Calculated properties

With r2SCAN+rVV10, we obtain for I substituting for Te (site 1 of 4) in TiMo3Te8 (Cm) (1 in 16) an electronic DOS in a window of about ±0.4 eV centered on the Fermi energy of 0.345 states/eV per atom.
With DFT (PBEsol), we obtain for C-site Si in gamma-MoC (P-6m2) (1 in 18) an electronic DOS in a window of about ±0.4 eV centered on the Fermi energy of 0.257 states/eV per atom.
With DFT (PBEsol), we obtain for Ta-site Zr in 1:2 ordered perovskite Ba₃CoTa₂O₉ (1 in 4) an electronic DOS in a window of about ±0.4 eV centered on the Fermi energy of 0.260 states/eV per atom, a spin polarization near the Fermi level of -88.29 %, a net spin magnetisation per cell of 7 μ_B and a highest spin magnetic moment among all atomic sites of 2.781 μ_B.
Calculations on Hf3N (P6322) with optB88-vdW yield an electronic DOS in a window of about ±0.4 eV centered on the Fermi energy of 0.564 states/eV per atom.
With HISS, we obtain for a neutral vacant Mo site (site 1 of 3) in Zr₂TiMo₃N₆ (P312) (36-atom cell) an electronic DOS in a window of about ±0.4 eV centered on the Fermi energy of 0.216 states/eV per atom.
With r2SCAN meta-GGA, we obtain for Cd5STeSe3 (Cm) an electronic DOS in a window of about ±0.4 eV centered on the Fermi energy of 0.255 states/eV per atom.
Calculations on Cu substituting for Mo in α-MoB2 (P6/mmm) (25% Cu) with r2SCAN meta-GGA yield an electronic DOS in a window of about ±0.4 eV centered on the Fermi energy of 0.410 states/eV per atom.
With DFT (PBEsol), we obtain for Zr₂Ti₃CrN₆ (Amm2) an electronic DOS in a window of about ±0.4 eV centered on the Fermi energy of 0.392 states/eV per atom, a spin polarization near the Fermi level of 0.88 % and a highest spin magnetic moment among all atomic sites of 2.125 μ_B.